Simulation summary

CuAl2 in I4/mcm, freestanding 0.75-nm-thick (101)-oriented thin film, 12 atomic planes, both surfaces ending in Al 0.34 Å above the adjacent Cu plane as cut, ordered O overlayer adsorbed on the upper surface at a coverage of 4.3 atoms nm⁻² by r2SCAN meta-GGA -> DOS at EF per conductor atom 0.240 states/(eV atom)
PdSi in Pnma, freestanding 1.84-nm-thick (001)-oriented thin film, slab of 24 atomic layers cleaved to leave Si 0.73 Å above the underlying Pd plane on each face by r2SCAN meta-GGA -> Fermi-level DOS per atom 0.312 states/(eV atom)
NiSi in Pnma, randomly distributed substitutional Ru on Ni sites, defect-to-lattice-site ratio 3.1:100, corresponding to 6% of the nickel positions by LDA on PBEsol geometries -> Fermi-level DOS per atom 0.27 states/(eV atom)
W in Im-3m, randomly placed Sb atoms on W sites, 3.0 per 100 lattice sites by LDA on PBEsol geometries -> Fermi-level DOS per atom 0.45 states/(eV atom)